r2SCAN+rVV10 predicts that a Zn atom (bonded to 7 Al of the surface) of the adsorbed product of the step ZnEt* → Zn* + Et* (earlier: ZnEt2 dissociates at its bond to Et) on bare Al(111) surface (surface coverage 0.91 nm⁻²) (remark: the product may have lower forms) has a shortest bond length Zn-Al (to the surface) of 2.49 Å, a longest bond length Zn-Al (to the surface) of 2.83 Å and a height above the adsorbate-free surface's top heavy atom of -0.2 Å.